Q: What does DD-r²SCAN give for the (K_i + Al_Si) complex in alpha-quartz SiO2 (space group P3_221, no. 154) (energetically preferred configuration in each charge state) (remark: not checked against measurements)?
A: The transition level above valence band (+1/0) is 2.20 eV.

Task: estimate the rev-vdW-DF2 result for an adsorbed Na monomer on the p(2×2) buckled-dimer phase of clean Si(100) (remark: the same calculation in r2SCAN+rVV10 missed its lab check on barriers; the search for paths was incomplete; probably depends on the cell's size).
Answer: hopping diffusion barrier in the easiest direction 0.172 eV and hopping diffusion barrier in the second easiest direction 0.172 eV

Task: estimate the PBEsol at r²SCAN's lattice result for the (N_C + Al_C) complex in diamond (C) (charge -2, Cs symmetry, local vibrational mode: the only one).
Answer: harmonic wavenumber (96-site cell, one k-point) 1520 cm-1

Task: estimate the ωB97M-V without VV10//ωB97X-D3(BJ) result for gaseous BMe2(acac) (name: (acetylacetonato)dimethylborane) (remark: not checked against measurements).
Answer: mean static electronic polarizability 16.3 Å³

Task: estimate the HISS result for N on O's site in rutile GeO2 (space group P42/mnm) (net spin 1 μB at charge +2 and 0 μB at charge +1, in a metastable form at charge +2) (remark: one charge is never the lowest (negative U); the carrier changes its orbital on the way; such barriers missed their lab check, and real ones can be far lower).
Answer: classical capture barrier from the configuration-coordinate curves (electron capture at charge +2) 0.42 eV, Marcus capture barrier (electron capture at charge +2) 0.30 eV and Marcus capture barrier (hole capture at charge +1) 0.07 eV

Q: What does r²SCAN+rVV10 give for the band of the antisymmetric deformation of CH3 bonded to N (mixed with the umbrella of CH3 bonded to N; the higher in wavenumber of 2 such; 16 modes per cell) at the reacting site after the step Hf(NMe2)4 → Hf(NMe2)3* + NMe2* on bare iridium (111) substrate (computational cell 1.0 nm² in area) (remark: such values missed their lab check in r2SCAN+rVV10; the product may have lower forms)?
A: The harmonic wavenumber (intensity-weighted mean) is 1475 cm-1 and the harmonic wavenumber with D in place of H is 1056 cm-1.

Task: estimate the LAK on r²SCAN geometries result for an O atom (bonded to 3 In and 1 Ga; 3.00 Å from the defect) at an O vacancy (charge 0; the missing O was bonded to 1 In and 2 Ga; nearest metals Ga at 1.5 Å, In at 2.1 Å, Ga at 2.1 Å, In at 3.0 Å and In at 3.5 Å) in a-InGaO (In:Ga = 2:1) (remark: such values missed their lab check; a learned potential made the glass).
Answer: quadrupole coupling C_Q of ¹⁷O -2.48 MHz

Task: estimate the B3LYP-D4/C-PCM result for the aqueous cleavage of the Ge-Si bond of GeH3-SiH3 (a cluster model of SiGe) by OH⁻ with N(CH3)4⁺ (3 further explicit waters, etchant at 1 mol/L, its parts already together, direct path with no adduct) (remark: this method missed its lab check; ωB97M-V's barriers for Ge and SiGe are far above those from measured etch rates).
Answer: Gibbs energy rise at 25 °C (between the two points that set ωB97M-V's barrier) 111.0 kJ/mol

Q: What does RPBE on r²SCAN geometries give for Ge_i migration in VN (space group P-6m2, no. 187) (remark: not checked against measurements)?
A: The migration barrier (in all three dimensions) is 1.55 eV, the solution energy at the highest saddle (against bulk Ge) is 12.76 eV, the energy of the true interstitial above the lowest form, where it takes a host atom's site is 0.40 eV and the migration barrier as a true interstitial, never resting on a host atom's site is 1.15 eV.

Q: What does HSE06 give for interstitially incorporated C close to where the SiO2 film meets the 4H-SiC(11-20) substrate (in SiO2 (amorphous), d = 4.6 Å from interface 2, bonded neighbours 1 O + 1 Si and 1 O + 2 Si in charge states +2 and -2, respectively) (remark: one site in one model; this method missed its lab check)?
A: The isotropic O-17 hyperfine coupling of the atom with the most spin (charge state +1) is -30.1 MHz.

Task: estimate the r2SCAN result for the (H_i + N_C) complex in 4H-SiC (space group P6_3mc, no. 186) (C(k) site, total magnetization 1 μ_B (q = +1) and 0 μ_B (q = 0)) (remark: one charge is never the lowest (negative U); the carrier changes its orbital on the way; from an extrapolated curve; such barriers missed their lab check, and real ones can be far lower).
Answer: Marcus capture barrier (electron capture at charge +1) 1.27 eV and Marcus capture barrier (hole capture at charge 0) 0.12 eV

Q: What does LDA on r²SCAN+rVV10 geometries give for a (-201)-cut slab of θ-Al2O3 (C2/m) with 4 cationic layers and vacuum on both sides (indices in the a, b, c = 11.8, 2.9, 5.6 Å setting, adsorbate-free) (remark: not checked against measurements)?
A: The surface energy (mean of both faces) is 1.49 J/m².